{"compound": "NbAuAl2", "space_group": "P4/mmm, tetragonal", "system": "-2% biaxial strain in the (100) plane", "method": "PBEsol+DMFT", "highest long-lived on-site d-electron moment in the paramagnetic (PM) phase [μB]": 0.112, "largest instantaneous d-electron local moment [μB]": 1.729, "m*/m_band": 1.099}
{"compound": "Sr2MnZnO2Se2", "space_group": "Cm", "method": "PBEsol+DMFT", "highest long-lived on-site d-electron moment in the paramagnetic (PM) phase [μB]": 4.775, "largest instantaneous d-electron local moment [μB]": 4.799}
{"compound": "1T-VSe2", "method": "PBEsol+DMFT", "highest long-lived on-site d-electron moment in the paramagnetic (PM) phase [μB]": 0.615, "largest instantaneous d-electron local moment [μB]": 1.928, "m*/m_band": 1.609}
{"compound": "Ti3Co2Cu", "space_group": "P4/mmm, tetragonal", "system": "+3% biaxial strain in the (001) plane", "method": "PBEsol+DMFT", "highest long-lived on-site d-electron moment in the paramagnetic (PM) phase [μB]": 0.436, "largest instantaneous d-electron local moment [μB]": 1.658, "m*/m_band": 1.502}
{"compound": "Ti2RhPdGa2", "space_group": "P-6m2, hexagonal", "method": "PBEsol+DMFT", "highest long-lived on-site d-electron moment in the paramagnetic (PM) phase [μB]": 0.152, "largest instantaneous d-electron local moment [μB]": 1.615, "m*/m_band": 1.179}
{"compound": "MnSnS4", "space_group": "P2/m, monoclinic", "system": "+1.5% shear strain between [010] and [001]", "method": "PBEsol+DMFT", "highest long-lived on-site d-electron moment in the paramagnetic (PM) phase [μB]": 3.106, "largest instantaneous d-electron local moment [μB]": 3.345}
{"compound": "VTa", "space_group": "P4/nmm, tetragonal", "system": "on the lattice of VW", "method": "PBEsol+DMFT", "highest long-lived on-site d-electron moment in the paramagnetic (PM) phase [μB]": 0.321, "largest instantaneous d-electron local moment [μB]": 1.870, "m*/m_band": 1.208}
{"compound": "ScCoPtAg", "space_group": "Pmmm, orthorhombic", "method": "PBEsol+DMFT", "highest long-lived on-site d-electron moment in the paramagnetic (PM) phase [μB]": 0.877, "largest instantaneous d-electron local moment [μB]": 1.569, "m*/m_band": 2.479}